We ran PET-OMat-S (machine-learned potential) on Cu4Ni5Ru [#123] and found that its formation energy from the elements is 0.05 eV per atom. We ran vdW-DF on Cd2PtY3 [#164] and found that its formation energy from the elements is -0.67 eV per atom. We ran OFR2 on Pt7Rh2 [#69] (remark: doubtful: it includes the strain energy of another functional's geometry) and found that its formation energy from the elements is -0.01 eV per atom. We ran OFR2 on WNb2MoSe8 [#25] (remark: doubtful: it includes the strain energy of another functional's geometry) and found that its formation energy from the elements is -0.80 eV per atom. We ran vdW-DF-cx on LaMgGa4 [P6/mmm] (remark: doubtful: it includes the strain energy of another functional's geometry) and found that its formation energy from the elements is -0.46 eV per atom. We ran r2SCAN+rVV10 on Hf2PtSe4Te2 [Cm] (remark: doubtful: it includes the strain energy of another functional's geometry) and found that its formation energy from the elements is -1.00 eV per atom. We ran r2SCAN on Zn2YAl [#225] and found that its formation energy from the elements is -0.33 eV per atom. We ran PBEsol on Ti3NbMn4 [Pmmm] and found that its formation energy from the elements is -0.27 eV per atom. When InCaSbSe [#160] is calculated with HSE06 (remark: doubtful: it includes the strain energy of another functional's geometry), the formation energy from the elements is -0.99 eV per atom. We ran PET-OMat-S (machine-learned potential) on Pt4Co2Ru2Fe [#8] and found that its formation energy from the elements is 0.01 eV per atom. We ran PBEsol on MoCuF6 [#147] and found that its formation energy from the elements is -1.90 eV per atom. We ran WC on InCuPdHf [#216] (remark: doubtful: it includes the strain energy of another functional's geometry) and found that its formation energy from the elements is -0.47 eV per atom. We ran HSE06 on TiBi2CaO6 [#187] and found that its formation energy from the elements is -1.91 eV per atom. We ran LDA on In2AgMnTe4 [#121] (remark: doubtful: it includes the strain energy of another functional's geometry) and found that its formation energy from the elements is -0.05 eV per atom. We ran LDA on In2Mg2S3Te2 [#164] and found that its formation energy from the elements is -0.89 eV per atom. When Fe2Co4AlGa [P4/nmm] is calculated with PBEsol, the formation energy from the elements is -0.30 eV per atom.